Simulation summary

| compound | symmetry | case | functional | remark | result |
|---|---|---|---|---|---|
| GeP | R-3m | sheet, 2 layers | r2SCAN meta-GGA | - | E_vac − E_VBM 5.39 eV |
| 6R-tantalum(IV) selenide | - | Pt_Ta defect (site 1 of 2), 1 out of 8 | optPBE-vdW | doubtful: it includes the strain energy of another functional's geometry | substitutional energy 1.87 eV |
| MnCrVTi | F-43m, #216 | - | r2SCAN meta-GGA | - | average DOS within approximately ±0.2 eV of the Fermi level 1.096 states/eV per atom; average band velocity magnitude at EF 3.817 10⁵ m/s |
| PuOBr (plutonium(III) oxybromide) | P4/nmm, #129 | - | PBEsol+U | - | largest local magnetic moment (spin contribution) 4.303 μB |